Calculated properties

[SevenNet-0 (machine-learned potential)] ordered NiGe₀.₂₅Si₀.₇₅ in #6: bulk modulus B = 157 GPa
[EAM (force field)] W-Cu compound W₂Cu in #225: bulk modulus B = 197 GPa
[PET-MAD-S 1.6+D3(BJ) (machine-learned potential)] CuAu-ordered In₀.₅Ga₀.₅P: bulk modulus B = 74 GPa
[DFT-PBEsol] CdHgZn₂S₄ (cadmium mercury zinc sulfide) in #8: bulk modulus B = 68 GPa